Calculated properties

| formula | space group | case | method | remark | result | measured |
|---|---|---|---|---|---|---|
| Sc6GeTe3S2 | C2, no. 5 | - | r2SCAN | - | calculated density 4.932 g cm⁻³; mean nearest-neighbor separation 2.674 Å; lattice parameter along the a axis 6.893 Å; unit-cell edge length b 11.97 Å; lattice parameter c 6.854 Å; β angle of the conventional unit cell 110.0 deg | - |
| HfZr4Se7Te3 | P3m1 | Bi substituting for Zr (site 1 of 4), 8.33% Bi | r²SCAN+D3(BJ) | - | lattice parameter along the a axis 3.852 Å; lattice parameter c 32.05 Å; ⟨dNN⟩ (dopant site, 6-fold coordination) 2.984 Å; relative variation of the volume per atom 1.476 % | - |
| Rh8Sr3B6 | Fmmm, no. 69 | C_B center (5-fold site), 1-in-12 replacement | r2SCAN | - | lattice parameter along the a axis 5.567 Å; unit-cell edge length b 9.983 Å; lattice parameter c 17.03 Å; ⟨dNN⟩ (dopant site, 5-fold coordination) 2.117 Å; relative variation of the volume per atom -0.336 % | - |
| SrNi2Si2 | I4/mmm | - | PBEsol | - | c33 109.7 GPa; c44 65.71 GPa; Voigt-Reuss-Hill Poisson ratio ν_VRH 0.249; longitudinal sound velocity vl (polycrystalline) 5.508 km s⁻¹; isotropic aggregate VS 3.183 km s⁻¹; θD from the mean sound velocity 416.3 K | - |
| MgTe | Imm2, no. 44 | Bi_Te center, doped at 1 in 16, biaxially strained by +0.5% in the (110) plane | SCAN | - | calculated largest spacing between adjacent energy levels near the Fermi level 2.202 eV; calculated E_gap (HOMO-LUMO) 0.000 eV | undoped MgTe (zincblende, F-43m): band gap 3.4 eV (direct, low temperature) |
| (100)-oriented Zn7Ir3 surface | C2/m, no. 12 | 6.7 Å thick | BEEF-vdW | - | DOS near EF (about ±0.2 eV) 0.391 states/eV per atom | - |
| TaTiC2 | P4/mmm, no. 123 | Va_Ti⁰ center, 32 atoms/cell | rev-vdW-DF2 | - | DOS near EF (about ±0.4 eV) 0.261 states/eV per atom | - |
| (110)-oriented Bi2InY surface | P4/mmm, no. 123 | 8.8 Å thick | PBEsol | - | workfunction 3.84 eV | - |
| CsNa2F3 | Immm | O substituting for F (6-fold site), 1 in 15 | SevenNet-0 (machine-learned potential) | - | substitution energy E_sub 4.17 eV | - |
| NbZrSi2As2 | P4mm, no. 99 | - | LDA | - | DOS near EF (about ±0.4 eV) 0.285 states/eV per atom | - |
| ZrNbO4 | I41md | (110) surface, 9.6 Å film | MS1 | - | electron affinity χ 3.64 eV | - |
| SnGa2Sr5 | Fmmm, no. 69 | Va_Ga⁰ center, 32 atoms/cell | r²SCAN+SOC | - | DOS near EF (about ±0.4 eV) 0.733 states/eV per atom | - |
| Mn3Ti2Si | P63/mmc, no. 194 | - | PET-OMat-S (machine-learned potential) | without LO-TO splitting | highest phonon wavenumber at q = 0 (without LO–TO splitting) 457 cm⁻¹ | - |
| Zr2Be17 | R-3m, no. 166 | Na_Zr center, 1-in-4 replacement | r2SCAN | - | substitution energy E_sub 4.08 eV | - |
| Sn4PdPt | P4/mmm, no. 123 | - | LAK | - | DOS near EF (about ±0.4 eV) 0.320 states/eV per atom | - |
| InSc2YN4 | Pmmm, no. 47 | Ga_In center, 1-in-4 replacement | PET-OMat-S+D3(BJ) (machine-learned potential) | - | substitution energy E_sub -0.40 eV | - |
| Sn2Ge3SeTe4 | Cm, no. 8 | Va_Te⁰ center (site 1 of 4), 30 atoms/cell | optPBE-vdW | - | calculated E_gap (HOMO-LUMO) 0.000 eV | - |
| In2BPAs2 | Imm2 | neutral P interstitial, 30-atom cell, from the pure elements | PET-MAD-S 1.6 (machine-learned potential) | - | formation energy -1.07 eV | - |
| SnPbCdZnRb4 | Cm, no. 8 | - | HSE06 | doubtful: it includes the strain energy of another functional's geometry | ΔH_mix relative to Rb4Zn2PbSn (Amm2) and Rb4Cd2PbSn (Amm2) 1.535 meV per atom | - |
| (001)-oriented α-Gd2S3 surface | - | 22.6 Å thick | r2SCAN | - | magnetic moment per atom 2.80 μB/atom | - |
| NbTe2 | P63/mmc, no. 194 | sheet, 2L | HSE06+D3(BJ) | doubtful | workfunction 5.34 eV | - |
| Y4As3Sb | Cmmm | Te substituting for As (site 1 of 2), 1 in 12 | r2SCAN | - | DOS near EF (about ±0.4 eV) 0.120 states/eV per atom | - |
| NaO2Cl | C2/c, no. 15 | Se_Cl center, 1-in-6 replacement | TM | doubtful: it includes the strain energy of another functional's geometry | substitution energy E_sub -1.59 eV | - |
| In6YCa | P4/mmm, no. 123 | La_Y center, 1-in-4 replacement | PBEsol | - | DOS near EF (about ±0.4 eV) 0.474 states/eV per atom | - |